Calculated properties

A neutral Ag-on-Zn antisite in Ag9Zn2Al (P4/mmm) (24-atom cell, from the pure elements) was studied in HSE06 (remark: doubtful: it includes the strain energy of another functional's geometry), where its formation energy equals 0.2 eV.
Within SevenNet-l3i5 (machine-learned potential), a neutral Fe vacancy in FeAl3Si2 (I4cm) (24-atom cell, from the pure elements) is found to have a formation energy of 2.5 eV.